First-principles data

BN(1L)/Al₂Se₃(1L) stack (polar Al₂Se₃, α-In₂Se₃ prototype), √7×√7 on √3×√3 cells, rotated by 11°, the polar layer strained to fit, the polar layer's dipole towards BN, which lies on its fourfold side
functional: rev-vdW-DF2
remark: not checked against measurements
Ev(BN) − Ev(polar layer): -1.079 eV
valence band edge Ev of BN referenced to the vacuum level beneath the polar layer: -7.843 eV

Al₂O₃/Ge(001) system, interface 1, the upper (001) face of Ge against Al2O3
functional: HSE06 hybrid DFT
remark: one small model of the interface; this method missed its lab check
ΔEV = EV(Ge) − EV(a-Al₂O₃): 2.28 eV
height of the amorphous Al₂O₃ conduction band edge above that of Ge: 2.49 eV

ZrSe₂(1L)/Ga₂Se₃(1L) stack (polar Ga₂Se₃, α-In₂Se₃ prototype), 1×1/1×1 stacking, polar layer strained to match, polarization pointing toward ZrSe₂ on its tetrahedral side
functional: optB86b-vdW
remark: not checked against measurements; rough, as the gap is nearly or fully closed
Ev(ZrSe₂) − Ev(polar layer): -0.396 eV
valence band edge Ev of ZrSe₂ referenced to the vacuum level beneath the polar layer: -6.458 eV
vacuum-aligned CBM of ZrSe₂ (vacuum reference below the polar layer): -6.064 eV

a stack of GeO2 on Ge(001), interface 1
functional: TASK
remark: one small model of the interface; the same calculation in HSE06 missed its lab check
ΔEV = EV(Ge) − EV(a-GeO₂): 3.13 eV
height of the amorphous GeO₂ conduction band edge above that of Ge: 1.37 eV

stack of Al2O3 on In0.5Ga0.5As(110), interface 1, the upper (110) face of In0.5Ga0.5As against Al2O3
functional: HSE06 hybrid DFT
remark: one small model of the interface; the alloy is an ordered stand-in; this method missed its lab check
valence-band offset between In₀.₅Ga₀.₅As and amorphous Al₂O₃, positive when the In₀.₅Ga₀.₅As VBM is higher: 4.11 eV
conduction band step going from In₀.₅Ga₀.₅As up to amorphous Al₂O₃: 0.81 eV